orthorhombic TaNb₃Ni₈Cu₄ (Fmm2), at 5 GPa / DFT-PBEsol / average DOS within approximately ±0.4 eV of the Fermi level 0.606 states/eV per atom
orthorhombic Y₃Ni₄Pb₄ (Immm) / HISS / cell volume per atom 20.4 Å³ per atom
rhombohedral PbBeS₂ (R3̄m), at 1.5 GPa / DFT-r2SCAN / cell volume per atom 18.4 Å³ per atom
α-CF₄ (C2/c) / DD-PBE0 / computed bandgap energy 17.26 eV